Calculated properties

At the r2SCAN0 level, Ba11Sr4MgO16 (I4/mmm) shows a theoretical E_gap of 4.53 eV.
At the r2SCANh level, Cu8In7SbSe8S8 (P1) (spin polarisation off) shows a theoretical E_gap of 1.06 eV.
According to DFT (r2SCAN), AcIr3Ga2 (P6/mmm) has a theoretical E_gap of 0.00 eV.
In the lab, TaON (P21/c) shows a band gap of 2.5 eV. At the hybrid DFT (HSE06) level, delta-TaON shows a theoretical E_gap of 2.63 eV.
At the hybrid DFT (HSE06) level, NaBaGaS3 (Pnma) shows a theoretical E_gap of 3.62 eV.
At the DFT (r2SCAN) level, SrPdSn3 (I4mm) shows a theoretical E_gap of 0.00 eV.
According to DFT (r2SCAN), KPd6Se2 (P4/mmm) has a theoretical E_gap of 0.00 eV.
According to r2SCANh, SrPb15Tm8Sb8O48 (P1) (spin polarisation off) (remark: 4f levels left out) has a theoretical E_gap of 4.03 eV.
In experiments on Cu2ZnSiS4 (Pmn21), the band gap is 2.94 eV (orthorhombic, wurtzite-derived). According to HSE06+D3, orthorhombic Cu2ZnSiS4 has a theoretical E_gap of 2.82 eV.
According to hybrid DFT (HSE06), C3S8 (P-1) has a theoretical E_gap of 2.18 eV.
At the hybrid DFT (HSE06) level, BiMg2O4 (Pmna) shows a theoretical E_gap of 1.97 eV.
At the r2SCAN+U level, Ca16GeMo15O48 (P-1) shows a theoretical E_gap of 0.83 eV.
According to hybrid DFT (HSE06), Sr7Mo4O19 (C2/m) has a theoretical E_gap of 3.44 eV.
At the G0W0 with spin-orbit coupling level, In6WO12 (R-3) shows a theoretical E_gap of 3.76 eV.
In the lab, CdAs2 (I4122) shows a band gap of 1.0 eV (tetragonal). At the GW (G₀W₀@r2SCAN) level, CdAs2 (I4122) (start: r²SCAN) shows a theoretical E_gap of 0.94 eV.
At the DFT (r2SCAN) level, Cu16Fe7ScSn8Se32 (I-42m) shows a theoretical E_gap of 0.00 eV.